Rh$_2$UO$_6$ [P4$_2$/mnm], temperature: 300, mass of: O, mass: 64.0; Boltzmann equation in the hybrid HSE06, with O's mass set to 64; proportion of lattice thermal conductivity due to interband phonon tunnelling at 300 K (Boltzmann transport, HSE06, modified mass for one element): 1.69 %; 4ph share of the total scattering rate of heat-carrying phonons at 300 K (HSE06 phonon BTE, mass substitution on one element): 4.0 %; MFP above which phonons carry half of the heat at 300 K (HSE06 Boltzmann transport, mass of one element altered): 63.3 nm; a-axis phonon thermal conductivity κ$_{ph}$ at T = 300 K from HSE06 Boltzmann transport with one element's mass artificially changed: 16.82 W/(m K); BTE-calculated LTC along the b axis at 300 K using the HSE06 hybrid functional with one element assigned a different mass: 16.82 W/(m K); c-axis lattice thermal conductivity κ$_l$ at T = 300 K from Boltzmann transport with the HSE06 hybrid functional and a modified mass for one element: 22.35 W/(m K)
ScGaO$_3$ [C2/m], temperature: 300, mass of: Sc, mass: 69.7; Boltzmann equation in the hybrid HSE06, with Sc's mass set to 69.7; proportion of lattice thermal conductivity due to interband phonon tunnelling at 300 K (Boltzmann transport, HSE06, modified mass for one element): 1.23 %; 4ph share of the total scattering rate of heat-carrying phonons at 300 K (HSE06 phonon BTE, mass substitution on one element): 3.7 %; MFP above which phonons carry half of the heat at 300 K (HSE06 Boltzmann transport, mass of one element altered): 75.2 nm; a-axis phonon thermal conductivity κ$_{ph}$ at T = 300 K from HSE06 Boltzmann transport with one element's mass artificially changed: 14.93 W/(m K); BTE-calculated LTC along the b axis at 300 K using the HSE06 hybrid functional with one element assigned a different mass: 31.27 W/(m K); c-axis lattice thermal conductivity κ$_l$ at T = 300 K from Boltzmann transport with the HSE06 hybrid functional and a modified mass for one element: 17.83 W/(m K)
CdAl$_{10}$O$_{16}$ [R3m], temperature: 300, mass of: Cd, mass: 65.4; Boltzmann equation in the hybrid HSE06, with Cd's mass set to 65.4; proportion of lattice thermal conductivity due to interband phonon tunnelling at 300 K (Boltzmann transport, HSE06, modified mass for one element): 10.41 %; 4ph share of the total scattering rate of heat-carrying phonons at 300 K (HSE06 phonon BTE, mass substitution on one element): 4.4 %; MFP above which phonons carry half of the heat at 300 K (HSE06 Boltzmann transport, mass of one element altered): 71.6 nm; a-axis phonon thermal conductivity κ$_{ph}$ at T = 300 K from HSE06 Boltzmann transport with one element's mass artificially changed: 11.11 W/(m K); BTE-calculated LTC along the b axis at 300 K using the HSE06 hybrid functional with one element assigned a different mass: 11.11 W/(m K); c-axis lattice thermal conductivity κ$_l$ at T = 300 K from Boltzmann transport with the HSE06 hybrid functional and a modified mass for one element: 13.24 W/(m K)
Ca$_4$HfO$_6$ [R-3c], temperature: 300, mass of: Ca, mass: 87.6; Boltzmann equation in the hybrid HSE06, with Ca's mass set to 87.6; proportion of lattice thermal conductivity due to interband phonon tunnelling at 300 K (Boltzmann transport, HSE06, modified mass for one element): 33.08 %; 4ph share of the total scattering rate of heat-carrying phonons at 300 K (HSE06 phonon BTE, mass substitution on one element): 14.1 %; MFP above which phonons carry half of the heat at 300 K (HSE06 Boltzmann transport, mass of one element altered): 4.9 nm; a-axis phonon thermal conductivity κ$_{ph}$ at T = 300 K from HSE06 Boltzmann transport with one element's mass artificially changed: 1.51 W/(m K); BTE-calculated LTC along the b axis at 300 K using the HSE06 hybrid functional with one element assigned a different mass: 1.51 W/(m K); c-axis lattice thermal conductivity κ$_l$ at T = 300 K from Boltzmann transport with the HSE06 hybrid functional and a modified mass for one element: 2.62 W/(m K)
Lu$_3$Au$_3$Bi$_4$ [I-43d], temperature: 300, mass of: Lu, mass: 150.4; Boltzmann equation in the hybrid HSE06, with Lu's mass set to 150.4; proportion of lattice thermal conductivity due to interband phonon tunnelling at 300 K (Boltzmann transport, HSE06, modified mass for one element): 16.15 %; 4ph share of the total scattering rate of heat-carrying phonons at 300 K (HSE06 phonon BTE, mass substitution on one element): 6.3 %; MFP above which phonons carry half of the heat at 300 K (HSE06 Boltzmann transport, mass of one element altered): 29.0 nm; a-axis phonon thermal conductivity κ$_{ph}$ at T = 300 K from HSE06 Boltzmann transport with one element's mass artificially changed: 0.89 W/(m K); BTE-calculated LTC along the b axis at 300 K using the HSE06 hybrid functional with one element assigned a different mass: 0.89 W/(m K); c-axis lattice thermal conductivity κ$_l$ at T = 300 K from Boltzmann transport with the HSE06 hybrid functional and a modified mass for one element: 0.89 W/(m K)
ilmenite-type NaNbO3 [R-3], temperature: 300, mass of: Na, mass: 6.9; Boltzmann equation in the hybrid HSE06, with Na's mass set to 6.9; proportion of lattice thermal conductivity due to interband phonon tunnelling at 300 K (Boltzmann transport, HSE06, modified mass for one element): 6.94 %; 4ph share of the total scattering rate of heat-carrying phonons at 300 K (HSE06 phonon BTE, mass substitution on one element): 6.4 %; MFP above which phonons carry half of the heat at 300 K (HSE06 Boltzmann transport, mass of one element altered): 22.8 nm; a-axis phonon thermal conductivity κ$_{ph}$ at T = 300 K from HSE06 Boltzmann transport with one element's mass artificially changed: 6.98 W/(m K); BTE-calculated LTC along the b axis at 300 K using the HSE06 hybrid functional with one element assigned a different mass: 6.98 W/(m K); c-axis lattice thermal conductivity κ$_l$ at T = 300 K from Boltzmann transport with the HSE06 hybrid functional and a modified mass for one element: 2.74 W/(m K)
FeAsTe [P21/c], temperature: 300, mass of: Fe, mass: 101.1; Boltzmann equation in the hybrid HSE06, with Fe's mass set to 101.1; proportion of lattice thermal conductivity due to interband phonon tunnelling at 300 K (Boltzmann transport, HSE06, modified mass for one element): 0.42 %; 4ph share of the total scattering rate of heat-carrying phonons at 300 K (HSE06 phonon BTE, mass substitution on one element): 3.4 %; MFP above which phonons carry half of the heat at 300 K (HSE06 Boltzmann transport, mass of one element altered): 72.3 nm; a-axis phonon thermal conductivity κ$_{ph}$ at T = 300 K from HSE06 Boltzmann transport with one element's mass artificially changed: 22.58 W/(m K); BTE-calculated LTC along the b axis at 300 K using the HSE06 hybrid functional with one element assigned a different mass: 24.20 W/(m K); c-axis lattice thermal conductivity κ$_l$ at T = 300 K from Boltzmann transport with the HSE06 hybrid functional and a modified mass for one element: 25.05 W/(m K)
ZnBeSe$_2$ [I-42d], temperature: 300, grain: 20, mass of: Be, mass: 65.4; Boltzmann equation in the hybrid HSE06, with Be's mass set to 65.4; proportion of lattice thermal conductivity due to interband phonon tunnelling at 300 K (Boltzmann transport, HSE06, modified mass for one element): 1.29 %; 4ph share of the total scattering rate of heat-carrying phonons at 300 K (HSE06 phonon BTE, mass substitution on one element): 9.4 %; MFP above which phonons carry half of the heat at 300 K (HSE06 Boltzmann transport, mass of one element altered): 130.9 nm; a-axis phonon thermal conductivity κ$_{ph}$ at T = 300 K from HSE06 Boltzmann transport with one element's mass artificially changed: 18.61 W/(m K); BTE-calculated LTC along the b axis at 300 K using the HSE06 hybrid functional with one element assigned a different mass: 18.61 W/(m K); c-axis lattice thermal conductivity κ$_l$ at T = 300 K from Boltzmann transport with the HSE06 hybrid functional and a modified mass for one element: 17.82 W/(m K)
UTiNb$_2$O$_{10}$ [Fddd], temperature: 300, mass of: U, mass: 93.0; Boltzmann equation in the hybrid HSE06, with U's mass set to 93; proportion of lattice thermal conductivity due to interband phonon tunnelling at 300 K (Boltzmann transport, HSE06, modified mass for one element): 23.20 %; 4ph share of the total scattering rate of heat-carrying phonons at 300 K (HSE06 phonon BTE, mass substitution on one element): 10.5 %; MFP above which phonons carry half of the heat at 300 K (HSE06 Boltzmann transport, mass of one element altered): 14.7 nm; a-axis phonon thermal conductivity κ$_{ph}$ at T = 300 K from HSE06 Boltzmann transport with one element's mass artificially changed: 4.14 W/(m K); BTE-calculated LTC along the b axis at 300 K using the HSE06 hybrid functional with one element assigned a different mass: 3.90 W/(m K); c-axis lattice thermal conductivity κ$_l$ at T = 300 K from Boltzmann transport with the HSE06 hybrid functional and a modified mass for one element: 3.06 W/(m K)
ZnSnAsP [I2$_1$2$_1$2$_1$], temperature: 300, mass of: Zn, mass: 184.0; Boltzmann equation in the hybrid HSE06, with Zn's mass set to 184; proportion of lattice thermal conductivity due to interband phonon tunnelling at 300 K (Boltzmann transport, HSE06, modified mass for one element): 0.00 %; 4ph share of the total scattering rate of heat-carrying phonons at 300 K (HSE06 phonon BTE, mass substitution on one element): 10.0 %; MFP above which phonons carry half of the heat at 300 K (HSE06 Boltzmann transport, mass of one element altered): 387.2 nm; a-axis phonon thermal conductivity κ$_{ph}$ at T = 300 K from HSE06 Boltzmann transport with one element's mass artificially changed: 13.38 W/(m K); BTE-calculated LTC along the b axis at 300 K using the HSE06 hybrid functional with one element assigned a different mass: 14.13 W/(m K); c-axis lattice thermal conductivity κ$_l$ at T = 300 K from Boltzmann transport with the HSE06 hybrid functional and a modified mass for one element: 13.93 W/(m K)
MgHgTe$_2$ [I-42d], temperature: 300, mass of: Mg, mass: 200.6; Boltzmann equation in the hybrid HSE06, with Mg's mass set to 200.6; proportion of lattice thermal conductivity due to interband phonon tunnelling at 300 K (Boltzmann transport, HSE06, modified mass for one element): 4.30 %; 4ph share of the total scattering rate of heat-carrying phonons at 300 K (HSE06 phonon BTE, mass substitution on one element): 32.7 %; MFP above which phonons carry half of the heat at 300 K (HSE06 Boltzmann transport, mass of one element altered): 87.6 nm; a-axis phonon thermal conductivity κ$_{ph}$ at T = 300 K from HSE06 Boltzmann transport with one element's mass artificially changed: 1.97 W/(m K); BTE-calculated LTC along the b axis at 300 K using the HSE06 hybrid functional with one element assigned a different mass: 1.97 W/(m K); c-axis lattice thermal conductivity κ$_l$ at T = 300 K from Boltzmann transport with the HSE06 hybrid functional and a modified mass for one element: 1.88 W/(m K)
defect chalcopyrite ZnGa$_2$S$_4$, temperature: 300, grain: 20, mass of: S, mass: 67.0; Boltzmann equation in the hybrid HSE06, with S's mass set to 67; proportion of lattice thermal conductivity due to interband phonon tunnelling at 300 K (Boltzmann transport, HSE06, modified mass for one element): 1.00 %; 4ph share of the total scattering rate of heat-carrying phonons at 300 K (HSE06 phonon BTE, mass substitution on one element): 8.0 %; MFP above which phonons carry half of the heat at 300 K (HSE06 Boltzmann transport, mass of one element altered): 121.5 nm; a-axis phonon thermal conductivity κ$_{ph}$ at T = 300 K from HSE06 Boltzmann transport with one element's mass artificially changed: 10.35 W/(m K); BTE-calculated LTC along the b axis at 300 K using the HSE06 hybrid functional with one element assigned a different mass: 10.35 W/(m K); c-axis lattice thermal conductivity κ$_l$ at T = 300 K from Boltzmann transport with the HSE06 hybrid functional and a modified mass for one element: 14.78 W/(m K)
Nd2Si2O7 [C2/m], temperature: 300, mass of: Nd, mass: 88.9; Boltzmann equation in the hybrid HSE06, with Nd's mass set to 88.9; proportion of lattice thermal conductivity due to interband phonon tunnelling at 300 K (Boltzmann transport, HSE06, modified mass for one element): 5.16 %; 4ph share of the total scattering rate of heat-carrying phonons at 300 K (HSE06 phonon BTE, mass substitution on one element): 15.5 %; MFP above which phonons carry half of the heat at 300 K (HSE06 Boltzmann transport, mass of one element altered): 18.4 nm; a-axis phonon thermal conductivity κ$_{ph}$ at T = 300 K from HSE06 Boltzmann transport with one element's mass artificially changed: 8.70 W/(m K); BTE-calculated LTC along the b axis at 300 K using the HSE06 hybrid functional with one element assigned a different mass: 4.31 W/(m K); c-axis lattice thermal conductivity κ$_l$ at T = 300 K from Boltzmann transport with the HSE06 hybrid functional and a modified mass for one element: 6.19 W/(m K)
Sc$_3$GaO$_6$ [R-3], temperature: 300, mass of: Ga, mass: 52.0; Boltzmann equation in the hybrid HSE06, with Ga's mass set to 52; proportion of lattice thermal conductivity due to interband phonon tunnelling at 300 K (Boltzmann transport, HSE06, modified mass for one element): 6.67 %; 4ph share of the total scattering rate of heat-carrying phonons at 300 K (HSE06 phonon BTE, mass substitution on one element): 2.5 %; MFP above which phonons carry half of the heat at 300 K (HSE06 Boltzmann transport, mass of one element altered): 56.9 nm; a-axis phonon thermal conductivity κ$_{ph}$ at T = 300 K from HSE06 Boltzmann transport with one element's mass artificially changed: 13.69 W/(m K); BTE-calculated LTC along the b axis at 300 K using the HSE06 hybrid functional with one element assigned a different mass: 13.69 W/(m K); c-axis lattice thermal conductivity κ$_l$ at T = 300 K from Boltzmann transport with the HSE06 hybrid functional and a modified mass for one element: 12.66 W/(m K)
LiSbO$_3$ [Pnna], temperature: 300, mass of: Li, mass: 1.0; Boltzmann equation in the hybrid HSE06, with Li's mass set to 1; proportion of lattice thermal conductivity due to interband phonon tunnelling at 300 K (Boltzmann transport, HSE06, modified mass for one element): 5.64 %; 4ph share of the total scattering rate of heat-carrying phonons at 300 K (HSE06 phonon BTE, mass substitution on one element): 18.4 %; MFP above which phonons carry half of the heat at 300 K (HSE06 Boltzmann transport, mass of one element altered): 54.1 nm; a-axis phonon thermal conductivity κ$_{ph}$ at T = 300 K from HSE06 Boltzmann transport with one element's mass artificially changed: 7.46 W/(m K); BTE-calculated LTC along the b axis at 300 K using the HSE06 hybrid functional with one element assigned a different mass: 7.65 W/(m K); c-axis lattice thermal conductivity κ$_l$ at T = 300 K from Boltzmann transport with the HSE06 hybrid functional and a modified mass for one element: 8.89 W/(m K)
SnPN3 [P21], temperature: 300, mass of: Sn, mass: 28.1; Boltzmann equation in the hybrid HSE06, with Sn's mass set to 28.1; proportion of lattice thermal conductivity due to interband phonon tunnelling at 300 K (Boltzmann transport, HSE06, modified mass for one element): 0.85 %; 4ph share of the total scattering rate of heat-carrying phonons at 300 K (HSE06 phonon BTE, mass substitution on one element): 9.3 %; MFP above which phonons carry half of the heat at 300 K (HSE06 Boltzmann transport, mass of one element altered): 136.6 nm; a-axis phonon thermal conductivity κ$_{ph}$ at T = 300 K from HSE06 Boltzmann transport with one element's mass artificially changed: 19.51 W/(m K); BTE-calculated LTC along the b axis at 300 K using the HSE06 hybrid functional with one element assigned a different mass: 24.32 W/(m K); c-axis lattice thermal conductivity κ$_l$ at T = 300 K from Boltzmann transport with the HSE06 hybrid functional and a modified mass for one element: 19.73 W/(m K)